Relaxed structures from a DFT study of an extra C atom in amorphous Ta75Si25

They can include metastable forms, forms that only their symmetry keeps from distorting, and reference structures, such as a clean host or a free molecule. Many lattices were held, and may come from another functional. Learned potentials proposed many of the starting structures, and made any amorphous part.

A cell of the glass with one added C atom (1 C, 25 Si and 75 Ta atoms), relaxed in r2SCAN:
101
Lattice="11.7018 0.0509 0.033 0.0524 11.8795 -0.1549 0.0321 -0.152 12.2446" pbc="T T T"
Ta 2.385 4.583 0.021
Si 0.225 2.736 0.225
Ta 8.601 0.127 0.27
Ta 4.073 10.372 0.303
Ta 5.353 4.524 0.549
Si 6.561 10.696 0.742
Ta 5.844 8.081 0.791
Ta 1.759 0.769 1.125
Ta 11.619 8.101 1.077
Ta 5.476 1.173 1.24
Ta 2.95 7.33 1.35
Ta 10.061 4.557 1.545
Ta 8.628 9.161 1.504
Si 3.534 2.912 1.577
Ta 7.647 6.08 1.583
Ta 11.108 10.834 1.685
Ta 7.765 2.784 1.923
Si 0.746 5.617 1.891
Ta 10.386 1.525 2.078
Ta 2.285 9.993 2.535
Si 5.233 6.241 2.64
Ta 0.967 2.955 2.71
Ta 8.019 11.514 2.821
Ta 5.237 10.51 2.881
Ta 10.008 7 3.067
Ta 3.441 1.017 3.302
Ta 3.018 5.082 3.335
Ta 6.91 8.152 3.535
Ta 5.394 3.564 3.561
Ta 1.415 7.357 3.647
Si 6.072 1.093 3.714
Si 9.828 3.443 3.828
Si 11.722 9.544 3.885
Ta 0.938 0.127 4.12
Ta 7.724 4.949 4.054
Ta 4.061 8.231 4.136
Si 10.015 0.099 4.373
Ta 0.191 4.881 4.445
Ta 9.129 9.533 4.658
Si 3.535 10.982 4.916
Ta 8.046 2.026 5.043
Ta 2.148 2.872 5.181
Ta 5.537 6.211 5.261
Si 8.508 7.044 5.309
Ta 6.452 11.03 5.419
Ta 11.037 2.044 5.642
Ta 11.255 7.666 5.566
Si 4.134 4.235 5.798
Ta 4.65 1.508 5.862
Ta 1.907 9.322 5.891
Ta 9.717 4.916 6.219
Ta 2.263 6.033 6.239
Ta 11.347 10.825 6.316
Ta 6.574 8.451 6.443
C 8.19 9.96 6.495
Ta 6.473 3.692 6.661
Si 4.024 7.93 6.797
Ta 8.912 0.11 6.931
Ta 1.857 0.819 6.931
Ta 0.633 3.613 7.293
Ta 9.455 8.268 7.38
Ta 4.4 10.46 7.426
Ta 7.455 5.974 7.589
Si 11.598 6.276 7.781
Si 0.189 8.782 7.811
Ta 6.327 1.166 7.913
Ta 8.982 2.867 7.92
Ta 3.516 3.183 8.074
Ta 4.693 5.768 8.152
Ta 7.295 10.336 8.377
Ta 11.107 1.076 8.54
Ta 2.347 7.895 8.799
Ta 1.429 10.84 8.766
Si 3.672 0.711 8.904
Ta 5.557 8.325 9.134
Ta 10.299 10.36 9.265
Ta 1.78 5.181 9.374
Ta 9.495 5.427 9.373
Si 8.228 7.671 9.432
Si 11.123 3.511 9.466
Ta 6.621 3.519 9.577
Ta 8.42 0.598 9.757
Si 3.604 9.785 10.014
Ta 1.544 2.109 10.051
Ta 11.162 7.701 10.104
Si 4.292 4.586 10.369
Ta 5.77 11.568 10.532
Ta 6.624 6.135 10.679
Ta 4.016 7.205 11.041
Si 2.562 -0.055 11.059
Ta 7.649 9.407 11.059
Ta 4.245 2.067 11.168
Ta 9.677 2.519 11.293
Ta 11.379 0.214 11.435
Si 1.541 6.9 11.353
Ta 11.508 5.035 11.51
Ta 1.38 9.577 11.633
Si 6.984 2.01 11.675
Si 10.283 9.623 11.764
Si 8.114 4.407 11.856
Ta 9.197 6.979 11.945

A cell of the glass with one added C atom (1 C, 25 Si and 75 Ta atoms), relaxed in r2SCAN:
101
Lattice="11.7018 0.0509 0.033 0.0524 11.8795 -0.1549 0.0321 -0.152 12.2446" pbc="T T T"
Ta 2.365 4.557 0.035
Ta 8.608 0.147 0.165
Si 0.215 2.752 0.213
Ta 4.048 10.413 0.279
Ta 5.357 4.488 0.555
Si 6.549 10.749 0.613
Ta 5.836 8.105 0.778
Ta 1.785 0.795 1.116
Ta 11.587 8.133 1.109
Ta 5.524 1.196 1.26
Ta 2.939 7.355 1.362
Ta 10.07 4.624 1.527
Si 3.534 2.906 1.601
Ta 7.626 6.092 1.591
Ta 8.546 9.243 1.605
Ta 11.124 10.883 1.657
Ta 7.792 2.862 1.847
Si 0.754 5.65 1.889
Ta 10.409 1.557 2.104
Ta 2.276 10.008 2.534
Si 5.21 6.232 2.642
Ta 0.96 2.987 2.709
Ta 8.091 11.839 2.682
Ta 5.351 10.46 2.828
Ta 9.95 7.092 3.109
Ta 3.456 0.978 3.301
Ta 3.011 5.11 3.342
C 7.435 10.018 3.496
Ta 5.372 3.565 3.567
Ta 1.395 7.404 3.64
Ta 6.89 8.016 3.625
Si 6.034 1.111 3.769
Si 9.895 3.512 3.8
Si 11.604 9.545 3.874
Ta 0.954 0.114 4.12
Ta 7.723 4.929 4.082
Ta 4.049 8.219 4.15
Si 10.059 0.039 4.366
Ta 0.23 4.919 4.48
Ta 8.123 2.062 4.944
Ta 9.015 9.551 4.888
Si 3.599 10.914 4.874
Ta 2.164 2.873 5.169
Ta 5.524 6.209 5.316
Si 8.505 7.017 5.384
Ta 6.433 10.988 5.351
Ta 11.06 2.049 5.583
Ta 11.291 7.623 5.581
Si 4.143 4.218 5.822
Ta 4.622 1.478 5.918
Ta 1.892 9.335 5.869
Ta 9.762 4.893 6.236
Ta 2.302 6.047 6.243
Ta 11.275 10.798 6.337
Ta 6.576 8.352 6.567
Ta 6.473 3.615 6.665
Ta 8.867 0.239 6.843
Si 4.021 7.94 6.827
Ta 1.845 0.811 6.915
Ta 0.657 3.6 7.275
Ta 4.403 10.455 7.442
Ta 9.581 7.961 7.476
Ta 7.45 5.852 7.625
Si 11.646 6.234 7.806
Si 0.219 8.77 7.817
Ta 8.989 2.878 7.936
Ta 6.262 1.092 7.959
Ta 3.523 3.178 8.091
Ta 7.506 10.232 8.112
Ta 4.693 5.772 8.188
Ta 11.106 1.083 8.515
Ta 2.346 7.884 8.832
Ta 1.418 10.839 8.751
Si 3.646 0.7 8.889
Ta 5.564 8.38 9.179
Ta 10.294 10.341 9.261
Si 11.127 3.534 9.436
Ta 1.808 5.184 9.393
Si 8.144 7.656 9.392
Ta 9.434 5.41 9.478
Ta 6.611 3.522 9.574
Ta 8.415 0.581 9.688
Ta 1.537 2.122 10.041
Si 3.583 9.795 10.007
Ta 11.161 7.701 10.13
Si 4.285 4.562 10.392
Ta 5.781 11.53 10.44
Ta 6.594 6.144 10.707
Si 2.521 -0.052 11.041
Ta 3.994 7.187 11.046
Ta 7.688 9.434 10.993
Ta 4.237 2.03 11.178
Ta 9.675 2.536 11.274
Ta 11.386 0.22 11.422
Si 1.528 6.904 11.391
Ta 11.505 5.041 11.486
Si 6.978 2.001 11.629
Ta 1.373 9.582 11.643
Si 8.111 4.427 11.849
Si 10.254 9.62 11.783
Ta 9.154 7.025 11.973

A cell of the glass with one added C atom (1 C, 25 Si and 75 Ta atoms), relaxed in r2SCAN:
101
Lattice="12.0895 0.1548 -0.0631 0.1546 11.7384 -0.2216 -0.0629 -0.2178 12.0149" pbc="T T T"
Ta 10.704 3.839 -0.069
Ta 8.241 11.384 0.133
Si 10.392 9.849 0.154
Ta 10.66 0.857 0.496
Ta 0.935 2.104 0.546
Ta 2.939 8.158 0.476
Ta 10.649 7.261 0.71
Ta 0.988 10.472 0.68
Ta 5.338 0.834 0.952
Ta 0.95 5.368 1.056
Ta 8.399 2.677 1.343
Ta 8.007 8.141 1.294
Si 4.027 10.354 1.287
Ta 3.544 3.61 1.42
Si 4.257 6.099 1.439
Ta 6.693 5.42 1.674
Si 6.552 10.372 1.8
Si 0.815 8.058 1.956
Ta 2.741 0.892 2.094
Si 5.966 3.015 2.194
Si 11.602 3.648 2.372
Ta 9.447 5.249 2.355
Ta 5.233 8.224 2.547
Si 9.418 0.222 2.722
Ta 11.067 9.843 2.803
Ta 12.004 1.037 3.124
Ta 2.643 6.766 3.203
Ta 2.038 10.205 3.159
Si 9.664 7.692 3.252
Ta 7.07 0.876 3.356
Ta 1.888 3.614 3.399
Ta 11.935 6.364 3.49
Ta 4.841 11.014 3.671
Ta 9.693 2.589 3.949
Ta 4.65 4.674 3.94
Ta 8.004 9.816 3.894
Ta 7.318 6.91 3.959
Ta 4.517 1.999 4.117
Ta 7.401 3.955 4.177
Si 3.65 8.842 4.591
Ta 2.093 0.942 4.896
Si 4.811 6.883 4.93
Ta 1.12 8.367 5.008
Si 0.237 10.832 4.998
Ta 11.853 4.031 5.088
Ta 9.789 11.749 5.129
Ta 9.447 5.685 5.39
Ta 10.518 8.912 5.438
Si 7.818 1.831 5.603
Ta 2.036 5.762 5.654
Ta 5.984 8.998 5.759
Ta 6.306 11.677 5.847
Si 11.702 6.671 6.061
Ta 2.672 3.184 6.16
Ta 2.707 10.486 6.266
Ta 11.934 1.61 6.427
Ta 6.67 5.694 6.422
Si 8.212 7.745 6.403
Ta 5.716 2.937 6.544
Si 4.242 5.066 6.79
Si 3.993 0.989 7.021
Ta 9.449 3.118 7.014
Ta 3.837 7.783 7.197
Ta 8.499 10.114 7.303
Ta 11.992 10.525 7.578
Ta 11.536 4.846 7.806
Si 10.03 0.623 7.878
Ta 1.031 7.687 7.983
Ta 7.558 0.887 8.136
Ta 10.305 7.978 8.07
Si 1.227 2.907 8.2
Ta 5.003 10.4 8.288
Ta 8.606 5.864 8.421
Ta 2.34 5.358 8.504
Ta 6.622 8.09 8.623
Si 2.325 9.826 8.739
Ta 3.92 3.127 8.9
Ta 7.056 3.427 8.879
Ta 2.252 0.746 9.018
Ta 5.395 5.568 9.056
Ta 11.438 1.968 9.553
Si 9.629 3.834 9.562
Si 7.398 10.579 9.65
Ta 10.047 10.898 9.814
Ta 3.637 7.921 9.869
Ta 5.408 0.865 10.046
C 7.321 6.555 9.999
Ta 11.071 6.036 10.204
Ta 0.117 8.757 10.402
Si 0.563 11.442 10.389
Ta 8.774 8.22 10.54
Ta 1.35 3.733 10.594
Ta 8.312 1.773 10.738
Si 1.454 6.539 10.717
Ta 3.129 10.898 10.985
Ta 3.596 5.15 11.128
Si 3.338 1.893 11.291
Ta 5.691 9.594 11.315
Ta 8.307 5.217 11.397
Ta 5.809 3.3 11.484
Ta 5.873 6.878 11.572

A cell of the glass after its guest was taken out (25 Si and 75 Ta atoms), relaxed in r2SCAN:
100
Lattice="12.0895 0.1548 -0.0631 0.1546 11.7384 -0.2216 -0.0629 -0.2178 12.0149" pbc="T T T"
Ta 10.701 3.848 -0.077
Si 10.44 9.874 0.136
Ta 8.267 11.364 0.176
Ta 10.66 0.88 0.503
Ta 0.952 2.087 0.543
Ta 2.947 8.143 0.464
Ta 10.695 7.286 0.726
Ta 1.023 10.453 0.671
Ta 5.379 0.823 0.912
Ta 0.921 5.345 1.055
Si 4.358 6.131 1.311
Ta 8.005 8.107 1.27
Si 4.061 10.342 1.275
Ta 8.411 2.678 1.366
Ta 3.563 3.633 1.429
Ta 6.733 5.406 1.708
Si 6.558 10.352 1.799
Si 0.851 8.039 1.997
Ta 2.779 0.89 2.096
Si 5.973 3.003 2.212
Si 11.589 3.614 2.371
Ta 9.453 5.264 2.37
Ta 5.264 8.207 2.541
Si 9.439 0.233 2.726
Ta 11.091 9.846 2.791
Ta 12.026 1.021 3.133
Ta 2.699 6.676 3.139
Ta 2.061 10.214 3.15
Si 9.674 7.703 3.235
Ta 7.079 0.855 3.339
Ta 1.886 3.593 3.399
Ta 11.941 6.339 3.493
Ta 4.862 10.987 3.672
Ta 7.996 9.806 3.907
Ta 9.702 2.58 3.981
Ta 4.648 4.641 4.003
Ta 7.342 6.9 3.974
Ta 4.551 1.985 4.149
Ta 7.41 3.955 4.202
Si 3.651 8.801 4.559
Ta 2.115 0.914 4.899
Si 4.854 6.878 4.915
Ta 1.133 8.348 4.98
Si 0.248 10.811 4.991
Ta 11.853 4.026 5.108
Ta 9.796 11.736 5.116
Ta 9.441 5.682 5.421
Ta 10.519 8.916 5.431
Si 7.783 1.813 5.592
Ta 2.018 5.749 5.626
Ta 5.967 8.997 5.788
Ta 6.302 11.672 5.876
Ta 2.691 3.159 6.143
Si 11.692 6.677 6.058
Ta 2.743 10.457 6.254
Ta 11.927 1.584 6.407
Si 8.203 7.763 6.399
Ta 6.664 5.707 6.49
Ta 5.726 2.939 6.632
Si 4.215 5.064 6.755
Ta 9.344 3.179 7.009
Si 4.008 0.988 7.078
Ta 3.801 7.786 7.181
Ta 8.489 10.125 7.321
Ta 11.994 10.54 7.566
Si 10.022 0.63 7.835
Ta 11.462 4.859 7.815
Ta 1.008 7.733 7.949
Ta 10.281 7.988 8.077
Ta 7.582 0.933 8.175
Si 1.17 2.921 8.153
Ta 4.993 10.351 8.31
Ta 2.272 5.377 8.468
Ta 8.533 5.919 8.532
Ta 6.642 8.077 8.666
Si 2.321 9.839 8.738
Ta 3.837 3.155 8.877
Ta 2.217 0.765 9.014
Ta 7.026 3.514 8.994
Ta 5.264 5.59 9.001
Ta 11.395 1.948 9.54
Si 9.598 3.834 9.568
Si 7.38 10.636 9.688
Ta 10.037 10.925 9.803
Ta 5.358 0.942 9.923
Ta 3.633 7.913 9.864
Ta 11.025 6.072 10.195
Ta 0.129 8.777 10.378
Si 0.56 11.453 10.401
Ta 8.819 8.277 10.547
Ta 1.296 3.72 10.566
Si 1.416 6.543 10.724
Ta 8.23 1.758 10.785
Ta 3.154 10.906 10.975
Ta 3.536 5.14 11.084
Si 3.341 1.922 11.285
Ta 5.735 9.511 11.329
Ta 6.071 6.793 11.374
Ta 5.768 3.355 11.524
Ta 8.383 5.231 11.486

A cell of the glass with one added C atom (1 C, 25 Si and 75 Ta atoms), relaxed in r2SCAN:
101
Lattice="12.0895 0.1548 -0.0631 0.1546 11.7384 -0.2216 -0.0629 -0.2178 12.0149" pbc="T T T"
Ta 10.747 3.798 -0.07
Ta 8.13 11.446 0.035
Si 10.352 9.882 0.209
Ta 2.723 8.449 0.444
Ta 10.608 0.877 0.549
Si 4.997 7.377 0.506
Ta 0.901 2.079 0.579
Ta 0.821 10.485 0.723
Ta 10.675 7.309 0.755
Ta 5.298 0.875 1.079
Ta 0.941 5.285 1.052
Ta 7.887 8.058 1.24
Ta 8.173 2.685 1.333
Si 4.075 10.403 1.344
Ta 3.492 3.661 1.39
Ta 6.379 5.445 1.596
Si 6.603 10.429 1.84
Si 0.875 8.021 2.144
Ta 2.679 0.879 2.16
Si 5.833 3.067 2.308
Si 11.557 3.618 2.405
Ta 9.356 5.22 2.37
Ta 3.041 6.492 2.591
Si 9.374 0.176 2.747
Ta 5.225 8.432 2.733
Ta 11.062 9.809 2.867
Ta 11.967 1.011 3.182
Si 9.602 7.67 3.243
Ta 2.035 10.233 3.176
Ta 7.064 0.912 3.407
Ta 1.875 3.555 3.386
Ta 11.921 6.326 3.46
Ta 4.782 11.016 3.735
Ta 7.267 6.849 3.941
Ta 9.646 2.584 3.951
Ta 7.935 9.763 3.966
Ta 4.576 4.535 4.14
Ta 4.475 1.941 4.195
Ta 7.352 3.947 4.188
Si 3.537 8.757 4.642
Si 4.752 6.839 4.85
Ta 1.079 8.319 4.941
Ta 2.031 0.935 4.953
Si 0.207 10.809 5.05
Ta 11.838 3.975 5.072
Ta 9.74 11.748 5.185
Ta 9.408 5.661 5.373
Ta 10.512 8.891 5.448
Ta 2.05 5.796 5.477
Si 7.776 1.864 5.637
Ta 5.903 8.936 5.787
Ta 6.334 11.635 5.81
Si 11.692 6.625 6.024
Ta 2.578 3.21 6.191
Si 8.193 7.76 6.33
Ta 2.673 10.467 6.313
Ta 11.883 1.608 6.502
Ta 6.591 5.77 6.461
Ta 5.699 3.001 6.606
Si 4.155 5.092 6.715
Si 4.005 0.999 6.967
Ta 9.407 3.115 7.077
Ta 3.729 7.777 7.175
Ta 8.52 10.111 7.281
Ta 11.97 10.556 7.631
Ta 11.624 4.809 7.778
Ta 1.01 7.691 7.922
Si 9.921 0.656 7.98
Ta 7.371 0.89 8.086
Ta 10.305 7.926 8.06
Si 1.28 2.855 8.292
Ta 5.011 10.403 8.291
Ta 2.317 5.322 8.542
Ta 8.554 5.918 8.459
Ta 6.63 8.083 8.539
Si 2.383 9.735 8.774
Ta 5.176 5.517 8.936
Ta 2.315 0.67 9.046
Ta 3.941 3.05 8.959
Ta 7.092 3.657 9.054
Si 9.754 3.938 9.522
Ta 11.471 1.966 9.582
Si 7.405 10.45 9.602
Ta 10.067 10.877 9.856
Ta 3.811 7.867 9.964
Ta 5.537 0.777 10.226
Ta 11.154 6.063 10.205
Ta 8.555 1.79 10.443
Ta 0.134 8.75 10.403
Si 0.565 11.428 10.403
Ta 8.874 8.25 10.544
Ta 1.45 3.746 10.663
Si 1.513 6.556 10.732
Ta 6.63 6.547 10.827
Ta 3.108 10.83 11.038
Si 3.336 1.789 11.348
Ta 3.684 5.282 11.388
Ta 5.774 9.458 11.394
Ta 5.81 3.284 11.544
Ta 8.538 5.029 11.59
C 6.92 1.39 11.831

A cell of the glass with one added C atom (1 C, 25 Si and 75 Ta atoms), relaxed in r2SCAN:
101
Lattice="11.9654 -0.1192 0.183 -0.1213 11.8921 0.0737 0.1848 0.0746 11.9738" pbc="T T T"
Si 1.179 1.353 0.318
Ta 10.202 4.494 0.294
Ta 2.064 10.697 0.328
Ta 5.548 6.3 0.696
Si 9.142 9.617 0.702
Ta 5.031 11.245 0.72
Ta 6.675 9.171 0.793
Ta 6.392 1.824 0.941
Ta 8.58 6.918 0.924
Si 9.052 1.831 0.966
Ta 1.439 3.886 1.034
Ta 10.811 11.705 1.037
Ta 7.565 4.181 1.267
Ta 3.882 8.741 1.491
Ta 4.472 3.961 1.738
Ta 11.445 6.625 1.656
Ta 3.588 1.276 2
C 11.407 4.486 2.093
Ta 11.225 2.347 2.299
Ta 2.673 6.196 2.257
Ta 1.191 8.792 2.408
Ta 8.041 11.286 2.423
Ta 0.993 0.339 2.856
Ta 10.587 9.418 2.875
Si 2.995 10.677 2.876
Si 5.981 0.625 3.081
Si 7.19 7.976 3.083
Si 4.881 7.138 3.169
Si 9.359 7.188 3.399
Ta 8.308 2.101 3.519
Ta 9.666 4.689 3.468
Ta 5.702 9.957 3.51
Ta 6.756 5.405 3.586
Ta 2.347 2.946 3.761
Ta 0.479 4.934 3.762
Ta 5.47 2.92 4.164
Ta 10.271 11.762 4.406
Ta 3.928 0.37 4.704
Ta 3.748 5.264 4.67
Si 1.669 7.025 4.707
Ta 3.364 8.818 4.746
Ta 0.751 10.122 4.82
Ta 8.718 9.382 4.88
Ta 11.7 2.441 5.109
Ta 11.155 7.142 5.186
Ta 7.181 0.074 5.307
Si 1.519 0.834 5.446
Si 7.904 3.944 5.396
Ta 5.809 7.622 5.535
Ta 8.323 6.5 5.851
Si 4.983 10.304 5.991
Ta 9.337 1.866 6.202
Ta 10.42 4.543 6.436
Ta 3.344 2.611 6.493
Ta 1.384 4.916 6.546
Si 6.279 2.327 6.61
Ta 5.7 4.879 6.565
Si 3.473 6.817 6.763
Si 9.153 11.225 6.761
Ta 1.217 8.499 7.022
Ta 7.18 9.726 7.168
Ta 2.563 11.122 7.244
Ta 11.659 11.212 7.198
Ta 10.045 8.711 7.336
Ta 5.199 0.16 7.72
Ta 0.448 2.027 7.699
Si 11.672 6.466 7.788
Ta 7.954 4.161 8.043
Si 3.491 4.627 8.142
Ta 4.297 8.921 8.072
Ta 7.67 0.921 8.336
Ta 7.033 7.434 8.295
Si 9.354 6.387 8.415
Si 9.899 2.374 8.643
Si 2.971 1.351 8.737
Ta 5.22 2.897 8.999
Ta 2.083 6.574 9.065
Si 11.413 9.622 9.3
Ta 9.928 11.71 9.302
Ta 10.988 4.512 9.363
Ta 5.324 5.916 9.461
Ta 1.763 3.372 9.675
Ta 1.878 9.351 9.652
Ta 6.51 10.213 9.87
Ta 0.965 0.09 9.952
Ta 3.829 11.235 10.091
Ta 8.967 8.835 10.162
Ta 11.174 7.125 10.416
Si 6.161 0.865 10.462
Ta 8.292 2.741 10.648
Ta 8.212 5.57 10.598
Si 6.802 7.692 10.794
Ta 4.332 8.485 10.767
Si 0.76 5.362 11.015
Ta 11.17 2.075 11.051
Ta 3.474 5.028 11.153
Ta 3.845 2.022 11.333
Si 5.965 4.064 11.339
Ta 8.293 11.815 11.508
Ta 1.925 7.56 11.903
Ta 11.727 9.349 11.909
